Computed values

a-InGaZnO (In:Ga:Zn = 4:2:3), O atom (bonded to 1 In and 3 Zn; 2.87 Å from the defect) at interstitial H (charge -1; as a hydroxyl; nearest metals Zn at 2.7 Å, Ga at 2.7 Å, Zn at 2.7 Å, In at 2.8 Å and In at 3.0 Å) | HSE06 on r²SCAN geometries (remark: such values missed their lab check; a learned potential made the glass; metals trap two of the electrons, and in HSE06 such forms are almost never as stable as charge +1; includes a lasting rearrangement of the glass) | ¹⁷O quadrupole coupling C_Q (eQV_zz/h) 2.37 MHz